[r2SCAN] Sc₄IrTe in Pnma: shortest Sc–Ir distance = 2.69 Å, shortest Sc–Te distance = 2.98 Å
[r2SCAN] Mg₅PtZn₄ in P4/mmm: resistivity × MFP, worst axis = 16.8 ×10⁻¹⁶ Ω m²